Compound; Symmetry; Case; observed; Functional; Result
HTB-iron trifluoride; -; -; FeF3 (R-3c): density = 3.52 g/cm³ (293 K); r²SCAN+U; "density 3.15 g/cm³; energy above competing phases 16 meV/atom"
copper metasilicate; Pmma; double counting: following, bands: r2scan, kelvin: 600; -; r²SCAN+DMFT at 600 K, paramagnetic; "paramagnet's largest lasting local moment along one axis by DMFT 0.87 μB; largest instantaneous local moment along one axis by DMFT 0.94 μB"
Fe4Rh3Pd; Im-3m; -; -; r2SCAN; magnetic moment 2.06 μB/atom
ferrous sulfide; P4_2/mnm; -; "FeS (NiAs type, P63/mmc): cohesive energy = 4.14 eV per atom; FeS (phase not stated): density = 4740 kg/m³, or 4.74 g/cm³ (293 K)"; r²SCAN+rVV10; "density 3.93 g/cm³; energy above competing phases 44 meV/atom; cohesive energy 4.49 eV/atom"
CoFe3In3HfO12; P6_3mc; -; -; r²SCAN+U; bulk modulus 182 GPa
Ti2Co3CuGa2; P4_2/mcm; -; -; r2SCAN; "density 7.83 g/cm³; cohesive energy 4.58 eV/atom; states at Fermi level 0.44 per eV per atom"
AuSnBO4; P21/c; -; -; r²SCAN+rVV10; volume 11.3 Å³/atom
LiZrON; Pmmn; -; -; r²SCAN+rVV10; energy above competing phases 21 meV/atom
BaIn2ZrSe6; C2/m; -; -; r2SCAN; "density 4.92 g/cm³; energy above competing phases 92 meV/atom; cohesive energy 4.04 eV/atom"
Co3Cu5; Pmmm; double counting: fixed, bands: pbesol, kelvin: 600; -; PBEsol+DMFT at 600 K with a fixed double counting, paramagnetic; "paramagnet's gap by DMFT 0.0 eV; mass enhancement by DMFT 2.37; electronic heat capacity coefficient γ by DMFT, per formula unit 69.1 mJ/(mol K²); paramagnet's largest lasting local moment along one axis by DMFT 0.94 μB; largest instantaneous local moment along one axis by DMFT 1.64 μB"
LiCo2F6; C2; -; -; r²SCAN+U; formation energy -2.45 eV/atom
TiNb3B8; P6/mmm; -; -; r2SCAN; magnetic moment 0.00 μB/atom
In2TaO5; C2/c; -; -; r2SCAN; "density 7.69 g/cm³; energy above competing phases 32 meV/atom; cohesive energy 5.70 eV/atom"
CrRu3Si4; R3; -; -; r2SCAN; bulk modulus 219 GPa
Cr2InAs3; R3m; -; -; r²SCAN+rVV10; "largest atomic moment 3.14 μB; magnetisation 0.04 T; size of the spin polarisation at Fermi level 43 %; lead of parallel spins over the best other order -53 meV per magnetic atom"
AlBrF4; P21/c; -; -; r2SCAN; formation energy -2.68 eV/atom